Calculated properties

[transition-state theory on rev-vdW-DF2//r2SCAN+rVV10] (2×1)-reconstructed Si(100) surface with each dimer atom capped by a single H, etch step (*Si)2(*SiH)Si(OH) + HF(g) → (*Si)(*SiH)SiF(OH) + *SiH (HF breaking the Si-Si back bond), cell area 1.18 nm² (remark: r2SCAN+rVV10 missed its lab check on barriers; a lower path may exist): log10 of the reaction rate per free site in s⁻¹ from the gas phase at 1 Torr and 25 °C = -16.2, log10 of the reaction rate per free site in s⁻¹ from the gas phase at 1 Torr and 250 °C = -8.2, log10 of the reaction rate per free site in s⁻¹ from the gas phase at 1 Torr and 600 °C = -3.8, log10 k (k in s⁻¹, reaction from the adsorbed state, 25 °C) = -14.3, log10 k (k in s⁻¹, reaction from the adsorbed state, 250 °C) = -2.9, log10 k (k in s⁻¹, reaction from the adsorbed state, 600 °C) = 3.1
[ωB97M(2)//PBE0-D3(BJ)] gas-phase reaction GaMe2(GeH3) → GaMe2 + GeH3 (remark: not checked against measurements): bond dissociation enthalpy (BDE) at 298 K = 284.0 kJ/mol
[ωB97M-V/SMD//B3LYP-D4] the aqueous cleavage of the Si-N bond of Si(NH2)3-N(SiH3)2 (a cluster model of silicon nitride) by HO2⁻ (keeping its O-O bond), 3 further explicit waters, etchant at 1 mol/L, associative path (remark: this method missed its lab check): relative Gibbs energy of the pre-reactive complex (25 °C, separated reactants as zero) = 20.1 kJ/mol, ΔG_TS1 relative to the sum of the isolated reactants (Si–O bond making, T = 25 °C) = 41.1 kJ/mol, Gibbs free energy of the intermediate (adduct) relative to the separated reactants at 25 °C = 34.3 kJ/mol, free energy of the second transition state (Si–N bond breaking and hydrogen transfer) with respect to the isolated reactants at 25 °C = 72.8 kJ/mol, Gibbs free energy of the product complex relative to the separated reactants at 25 °C = -21.4 kJ/mol
[r2SCAN+rVV10] SiCl4 adsorbed on fluorinated β-Ga2O3(010), with 2.9 terminal F and 8.7 bridging F per nm², coverage 0.73 per nm², intact (remark: the surface is metastable, as it has a lower form; at best metastable, as a reacted form is lower in r2SCAN+rVV10): q_ads (Bader, net) = 0.25 e, change in vacuum level on adsorption = -0.21 eV
[LDA on r2SCAN+rVV10 geometries] freestanding rutile-type TiO₂ (P42/mnm) nanosheet with (001) faces and a thickness of 10 cation layers, 2×2 surface unit cell, area 84 Å², NH₃ adsorbed on both sides, 4 on each (remark: not checked against measurements; these methods wrongly put other TiO2 phases below rutile): relative energy (bulk P42/mnm rutile plus free NH₃ at 0 K taken as zero) = 124.4 meV per cation
[LAK on r2SCAN geometries] amorphous 2:1:1 indium-gallium-zinc oxide, In atom (bonded to 6 O at 2.10 to 2.37 Å), sample 5, generated by quenching, no defect introduced (remark: such values missed their lab check, which had only other elements; a learned potential made the glass): ¹¹⁵In NMR quadrupolar coupling parameter C_Q = -224 MHz
[binary-encounter-Bethe (BEB) theory on Hartree-Fock orbitals with an ωB97M-V threshold] gaseous InMe2(AsH3), name: (arsine)dimethylindium (remark: not checked against measurements): electron-impact ionisation rate coefficient for Maxwellian electrons at kT = 2 eV = 1.5e-15 m³/s, electron-impact ionisation rate coefficient for Maxwellian electrons at kT = 3 eV = 6.9e-15 m³/s, electron-impact ionisation rate coefficient for Maxwellian electrons at kT = 5 eV = 3.1e-14 m³/s, electron-impact ionisation rate coefficient for Maxwellian electrons at kT = 10 eV = 1.3e-13 m³/s
[transition-state theory on r2SCAN+rVV10] amorphous HfO2 with 6.7 OH per nm², (cyclopentadienyl)tris(dimethylamido)hafnium adsorbed on a full inhibitor layer of butanethiol (bound by BuSH + OH* → C4H9S* + H2O; 3.3 per nm²), less one molecule per cell,, 1.19 nm² cell (remark: not checked against measurements; one patch of a glass that a learned potential made; with estimated vibrations): k_B T² d ln k_des/dT for molecular desorption at 250 °C = 0.67 eV, lg(A/s⁻¹) for desorption of the undissociated molecule, T = 250 °C = 19.1, log10 of the molecular desorption rate constant in s⁻¹ at 150 °C = 11.1, log10 of the molecular desorption rate constant in s⁻¹ at 250 °C = 12.6
[transition-state theory on optB88-vdW//r2SCAN+rVV10 (no better than guessing on published processes)] amorphous WO3 with 4.1 OH per nm² (a model of tungsten's native oxide) versus methylated amorphous SiO2 (a model of SiOCH), with 2.8 Si-CH3 and 1.4 OH per nm², initial uptake of bis(ethylcyclopentadienyl)ruthenium after the inhibitor butylphosphonic acid (100 Pa; a layer with a one-molecule gap in each cell wherever it stays, which leaves SiOCH with none), precursor pressure at the surface 10 Pa (remark: r2SCAN+rVV10 missed its lab check on sticking probabilities; first steps on ideal surfaces, not a film's selectivity; one patch of a glass that a learned potential made; the limits are for a further step that takes 1 s or no time; the slab may have a lower form; this approach missed its lab check on selectivity; uptake on SiOCH may be too high; uptake on oxidised W is rough): lower-bound estimate of the decadic logarithm of the uptake-rate ratio of oxidised W to SiOCH at 150 °C = 14.4, lower-bound estimate of the decadic logarithm of the uptake-rate ratio of oxidised W to SiOCH at 250 °C = 12.7, upper limit of log10 of the uptake rate on oxidized W over that on SiOCH at 150 °C = 18.1, upper limit of log10 of the uptake rate on oxidized W over that on SiOCH at 250 °C = 14.7
[HSE06 ΔSCF on r2SCAN geometries] amorphous InGaZnO₄, In atom (with a share of the trapped electrons; neighbours O at 2.06, 2.22, 2.23, 2.29 and 2.53 Å; nearest metal In at 2.82 Å; 2.01 Å from the defect) at an O vacancy (charge 0; the missing O was bonded to 3 In and 1 Ga; nearest metals In at 1.9 Å, In at 2.0 Å, In at 2.5 Å, Ga at 2.5 Å and Ga at 2.9 Å) (remark: not checked against measurements; a learned potential made the glass): ΔBE(In 3d) relative to the In mean in the defect-free film = -0.10 eV
[HSE06 on r2SCAN+rVV10 geometries] parallel heterobilayer of ZrSe₂ on GaSe with AbbA CaB stacking, stacking written from the bottom layer up, anion sites capitalized, lattice mismatch fully accommodated by strain (remark: not checked against measurements): valence band maximum with respect to the top-side vacuum level, at 0.18 of the Γ→K distance = -6.129 eV, VBM weight on layer 1 from the bottom = 85 %, VBM weight on layer 2 from the bottom = 15 %, conduction band minimum at M relative to the top vacuum level = -5.029 eV, proportion of the conduction-band-edge state localised in layer 1 from the bottom = 1 %, proportion of the conduction-band-edge state localised in layer 2 from the bottom = 99 %
[transition-state theory on HSE06-D3(BJ)//r2SCAN+rVV10] wurtzite CoO(0001) with 5.7 bridging OH per nm² (a model of native cobalt oxide), reaction MoCl5 → MoCl4* + Cl* at a full inhibitor layer of acetic acid (bound by AcOH + OH* → C2H3O2* + H2O; 5.7 per nm²), 1.40 nm² slab cell, gas phase at 10 Pa (remark: not checked against measurements; a higher saddle may lie on the way; a surface atom is drawn up, over an unknown barrier; from a constrained structure, not a true saddle; its electronic state is in doubt; the adsorbed precursor is ionized, so this holds only at about one per cell; the constraint may raise the top; with estimated vibrations): log10 of net reaction events per site per second at 250 °C, disregarding competing reactions = -24.5, log10 of net reaction events per site per second at 400 °C, disregarding competing reactions = -19.2, log10 of net reaction events per site per second at 550 °C, disregarding competing reactions = -15.8